Calculated properties

According to r2SCAN, BiSO$_5$H (P2$_1$/c) has a 3p-projected electron count per S site in the occupied bands of 1.2, a barycentre of the filled part of the S 3p band referenced to the valence band edge E$_v$ of -6.23 eV, a 2p-projected electron count per O site in the occupied bands of 4.9 and a barycentre of the filled part of the O 2p band referenced to the valence band edge E$_v$ of -3.04 eV. According to r2SCAN+rVV10, C$_{30}$H$_{30}$CoF$_6$N$_6$O$_2$ (P$\bar{1}$) has a 2p-projected electron count per N site in the occupied bands of 3.2, a barycentre of the filled part of the N 2p band referenced to the valence band edge E$_v$ of -5.30 eV, a 1s-projected electron count per H site in the occupied bands of 0.6, a barycentre of the filled part of the H 1s band referenced to the valence band edge E$_v$ of -6.77 eV, a 3d-projected electron count per Co site in the occupied bands of 7.2 and a barycentre of the filled part of the Co 3d band referenced to the valence band edge E$_v$ of -1.82 eV. At the r2SCAN+rVV10 level, ThK$_2$GeTe$_4$ (P2/m) shows a 3p-projected electron count per K site in the occupied bands of 6.0, a barycentre of the filled part of the K 3p band referenced to the valence band edge E$_v$ of -13.78 eV, a 6d-projected electron count per Th site in the occupied bands of 2.4, a 5f-projected electron count per Th site in the occupied bands of 0.6, a barycentre of the filled part of the Th 5f band referenced to the valence band edge E$_v$ of -1.00 eV and a 4s-projected electron count per Ge site in the occupied bands of 1.9. At the r2SCAN+rVV10 level, TaTl$_3$SeS$_3$ (R3m) shows a 3p-projected electron count per S site in the occupied bands of 4.5 and a barycentre of the filled part of the S 3p band referenced to the valence band edge E$_v$ of -1.95 eV. According to r2SCAN, Zn$_2$Pd$_8$As (Immm) has a 4d-projected electron count per Pd site in the occupied bands of 9.4, a barycentre of the filled part of the Pd 4d band referenced to the Fermi energy of -2.71 eV, a 3d-projected electron count per Zn site in the occupied bands of 10, a barycentre of the filled part of the Zn 3d band referenced to the Fermi energy of -6.98 eV, a 4s-projected electron count per As site in the occupied bands of 1.6 and a barycentre of the filled part of the As 4s band referenced to the Fermi energy of -12.18 eV. According to r2SCAN, Sm2Ta2O7Cl2 (C2/m) has a 5d-projected electron count per Sm site in the occupied bands of 1.2, a barycentre of the filled part of the Sm 5d band referenced to the valence band edge E$_v$ of -2.35 eV, a 5d-projected electron count per Ta site in the occupied bands of 2.3, a barycentre of the filled part of the Ta 5d band referenced to the valence band edge E$_v$ of -3.69 eV, a 2p-projected electron count per O site in the occupied bands of 4.9 and a barycentre of the filled part of the O 2p band referenced to the valence band edge E$_v$ of -2.18 eV. According to r2SCAN, UIr2Ge2 (P4/nmm) has a 6d-projected electron count per U site in the occupied bands of 2.6, a barycentre of the filled part of the U 6d band referenced to the Fermi energy of -3.22 eV, a 5f-projected electron count per U site in the occupied bands of 3.0, a barycentre of the filled part of the U 5f band referenced to the Fermi energy of -0.58 eV, a 5d-projected electron count per Ir site in the occupied bands of 8.0 and a barycentre of the filled part of the Ir 5d band referenced to the Fermi energy of -3.21 eV. According to r2SCAN, Ti2PtGa2 (P4/mbm) has a 4p-projected electron count per Ga site in the occupied bands of 2.5 and a barycentre of the filled part of the Ga 4p band referenced to the Fermi energy of -3.33 eV. According to r2SCAN, GaZn$_4$La$_2$Si$_3$ (P$\bar{4}$m2) has a 4s-projected electron count per Ga site in the occupied bands of 1.4, a barycentre of the filled part of the Ga 4s band referenced to the Fermi energy of -6.66 eV, a 4p-projected electron count per Ga site in the occupied bands of 2.5, a barycentre of the filled part of the Ga 4p band referenced to the Fermi energy of -3.54 eV, a 3p-projected electron count per Si site in the occupied bands of 3.5 and a barycentre of the filled part of the Si 3p band referenced to the Fermi energy of -3.47 eV. At the r2SCAN+rVV10 level, CdKBr$_2$Cl (P2$_1$/m) shows a 3p-projected electron count per Cl site in the occupied bands of 5.7 and a barycentre of the filled part of the Cl 3p band referenced to the valence band edge E$_v$ of -1.05 eV. At the r2SCAN level, GaAu$_4$Cu$_3$ (Cmmm) shows a 4p-projected electron count per Ga site in the occupied bands of 2.4 and a barycentre of the filled part of the Ga 4p band referenced to the Fermi energy of -3.89 eV. At the r2SCAN level, K2PbO3 (Cmc21) shows a 3p-projected electron count per K site in the occupied bands of 6.0, a barycentre of the filled part of the K 3p band referenced to the valence band edge E$_v$ of -11.81 eV, a 6s-projected electron count per Pb site in the occupied bands of 1.0, a barycentre of the filled part of the Pb 6s band referenced to the valence band edge E$_v$ of -6.21 eV, a 6p-projected electron count per Pb site in the occupied bands of 1.0 and a barycentre of the filled part of the Pb 6p band referenced to the valence band edge E$_v$ of -2.36 eV. At the r2SCAN level, Cd$_4$Pd$_{13}$Ce$_6$ (Im$\bar{3}$m) shows a 5d-projected electron count per Ce site in the occupied bands of 2.2, a barycentre of the filled part of the Ce 5d band referenced to the Fermi energy of -2.61 eV, a 4f-projected electron count per Ce site in the occupied bands of 1.2, a barycentre of the filled part of the Ce 4f band referenced to the Fermi energy of -0.43 eV, a 4d-projected electron count per Pd site in the occupied bands of 9.3 and a barycentre of the filled part of the Pd 4d band referenced to the Fermi energy of -3.18 eV. According to r2SCAN, Al$_4$RhLa (Cmcm) has a 5d-projected electron count per La site in the occupied bands of 2.5, a barycentre of the filled part of the La 5d band referenced to the Fermi energy of -2.29 eV, a 4f-projected electron count per La site in the occupied bands of 0.1, a barycentre of the filled part of the La 4f band referenced to the Fermi energy of -1.60 eV, a 4d-projected electron count per Rh site in the occupied bands of 8.5 and a barycentre of the filled part of the Rh 4d band referenced to the Fermi energy of -3.06 eV. At the r2SCAN level, tetragonal NdAg2Si2 (I4/mmm) shows a 5d-projected electron count per Nd site in the occupied bands of 2.3, a barycentre of the filled part of the Nd 5d band referenced to the Fermi energy of -2.66 eV, a 4d-projected electron count per Ag site in the occupied bands of 9.7, a barycentre of the filled part of the Ag 4d band referenced to the Fermi energy of -5.67 eV, a 3p-projected electron count per Si site in the occupied bands of 3.2 and a barycentre of the filled part of the Si 3p band referenced to the Fermi energy of -3.40 eV. At the r2SCAN level, Ga$_2$Zn$_6$Sr (P4/mmm) shows a 3d-projected electron count per Zn site in the occupied bands of 10, a barycentre of the filled part of the Zn 3d band referenced to the Fermi energy of -7.84 eV, a 4s-projected electron count per Ga site in the occupied bands of 1.5, a barycentre of the filled part of the Ga 4s band referenced to the Fermi energy of -6.69 eV, a 4p-projected electron count per Ga site in the occupied bands of 3.3 and a barycentre of the filled part of the Ga 4p band referenced to the Fermi energy of -2.88 eV.